Calculated properties

- aqueous Si(OCH3)2(CH2CH2CH3)-OCH3, before any attack on the bond shown by the dash: B3LYP-D4/C-PCM Si-O distance (bond to the leaving group) 1.646 Å
- first transition state in the aqueous cleavage of the Si-O bond of Si(OH)2-O in the ring Si(OH)2O(SiH2O)3 (a cluster model of SiO2) by acid hydrolysis with H3O⁺, 3 further explicit waters, etchant at 1 mol/L, associative path; at this point: Si-O forms: B3LYP-D4/C-PCM Si-O distance (bond to the leaving group) 1.672 Å, magnitude of the imaginary frequency 117 cm-1, Si-O distance (forming bond) 2.280 Å, angle between the forming bond and the bond to the leaving group 176 degrees
- the fourth transition state in the aqueous cleavage of the Si-O bond of Si(NHSiH3)2(OH)-OSiH3 (a cluster model of silicon oxynitride) by water (helped by H3PO4), 3 further explicit waters, etchant at 1 mol/L, associative path; at this point: Si-O breaks: B3LYP-D4/C-PCM Si-O distance (bond to the leaving group) 2.207 Å, magnitude of the imaginary frequency 114 cm-1
- intermediate in the aqueous cleavage of the Si-O bond of Si(OH)2-O in the ring Si(OH)2O(SiH2O) (a cluster model of strained SiO2) by water (helped by H3PO4), 3 further explicit waters, etchant at 1 mol/L, associative path; at this point: adduct: B3LYP-D4/C-PCM Si-O distance (bond to the leaving group) 1.792 Å
- transition state of the gas-phase reaction Hf(CH3O)3Cp + Si(NH2)4 → Hf(CH3O)2(NH2)Cp + Si(NH2)3(OCH3), singlet path, step 2 of 2; second reactant: a molecular model of an amino group; surface modeled: silicon nitride: ωB97X-D3(BJ) (remark: another of the model's groups binds in the highest saddle, which may lie too low) Si-O distance (bond that the reaction forms) 1.67 Å, Si-O Mayer bond order (bond that the reaction forms) 0.96
- second transition state in the aqueous cleavage of the Si-O bond of Si(OH)3-OH by H3PO4, 3 further explicit waters, etchant at 1 mol/L, associative path; at this point: H transfer: B3LYP-D4/C-PCM Si-O distance (bond to the leaving group) 1.812 Å, magnitude of the imaginary frequency 573 cm-1
- third transition state in the aqueous cleavage of the Si-O bond of SiF3-OAs(OH)2 (a cluster model of arsenic-doped oxide) by HF2⁻, 3 further explicit waters, etchant at 1 mol/L, associative path; at this point: Si-O breaks: B3LYP-D4/C-PCM Si-O distance (bond to the leaving group) 1.703 Å, magnitude of the imaginary frequency 91 cm-1
- transition state of the first step in aqueous-phase Si-O cleavage of the SiO₂ model compound Si(OH)₃-OSi(OH)₃ by H2O, 3 further explicit waters, in pure water, associative path; at this point: Si-O forms and 2 H transfers: B3LYP-D4/C-PCM Si-O distance (bond to the leaving group) 1.681 Å, magnitude of the imaginary frequency 598 cm-1, Si-O distance (forming bond) 1.790 Å, angle between the forming bond and the bond to the leaving group 88 degrees